formula; symmetry; system; method; result; experiment
Mn6NiAlC2; P4/mmm, No. 123; -; PBEsol; volume per atom 10.5 Å3/atom; -
Sc3Nb3Ni10B4; Amm2, No. 38; -; PBE; volume per atom 12.2 Å3/atom; -
BiNbC2; P63mc; -; HSE06+D3(BJ)-ATM; computed band gap 0.66 eV; -
WMo3N4; P2/m, No. 10; (010) in-plane biaxial strain of +1.2%; r2SCAN; volume per atom 10.1 Å3/atom; -
Zn2SeTe; P3m1, No. 156; -; PET-OMAD-S (machine-learned potential); c44 20.59 GPa; -
cubic GaN; -; (001) in-plane biaxial strain of +2%; PBEsol; "total energy per atom referenced to zero strain 6.990 meV/atom; half-trace of the in-plane stress tensor (compression negative) 4.801 GPa"; -
CaPd2As2; I4/mmm, No. 139; (001) in-plane biaxial strain of +2%; SevenNet-l3i5 (machine-learned potential); lowest optical phonon frequency at Γ (imaginary shown as negative) -38.83 cm-1; -
VNiF; R3m, No. 160; -; PBE; "lattice parameter a 2.620 angstrom; length of lattice vector c 17.53 angstrom; crystallographic density D_x 6.149 g/cm³; mean NN distance 2.202 angstrom; shortest Ni–neighbor distance in the first coordination shell 2.437 angstrom; longest Ni–neighbour distance in the first coordination sphere 2.620 angstrom"; -
Nb3AsP2; Cm; Cm order with 25% unlike pairs; PET-MAD-S 1.6 (machine-learned potential); formation enthalpy -1.00 eV/atom; -
InAlO3; Cm, No. 8; -; PBEsol; "shortest Al–neighbor distance in the first coordination shell 1.773 angstrom; longest Al–neighbour distance in the first coordination sphere 2.031 angstrom"; -
Mo2SSe3; -; sheet, uniaxial strain of +0.8% parallel to the shortest primitive vector; PBEsol; "total energy per atom referenced to zero strain 0.624 meV/atom; 2D uniaxial stress σ (positive in tension) 0.917 N/m"; -
10H-ZnS; P63mc, No. 186; 3 GPa; PBE; "lattice parameter a 3.798 angstrom; length of lattice vector c 31.04 angstrom; crystallographic density D_x 4.173 g/cm³; mean NN distance 2.326 angstrom; shortest Zn–neighbor distance in the first coordination shell 2.325 angstrom; longest Zn–neighbour distance in the first coordination sphere 2.330 angstrom"; "ZnS (phase not stated) at ambient pressure: density 4.08 g/cm³ (CVD material); ZnS (wurtzite 10H, P63mc) at ambient pressure: a = 3.824, c = 31.2 Å"